Simulation summary

compound, system, method, remark, result
Hf(NH)Br adsorbed on Hf/N-terminated HfN(100), -, rev-vdW-DF2, the program warned about an electronic state, smallest bond length between Hf of the adsorbate and N of the surface 2.07 angstrom; minimum Hf-Hf bond length between adsorbate and surface 3.05 angstrom; smallest bond length between Br of the adsorbate and Hf of the surface 2.87 angstrom; smallest bond length between N of the adsorbate and Hf of the surface 2.13 angstrom; Hf–Br bond length in the adsorbate 2.67 angstrom; Hf–N bond length in the adsorbate 1.98 angstrom
HfCl4 adsorbed on the clean TiN(100) surface, "undissociated, 0.86 molecules/nm²", vdW-DF2, -, shortest Hf_ads–N_surf bond distance 2.04 angstrom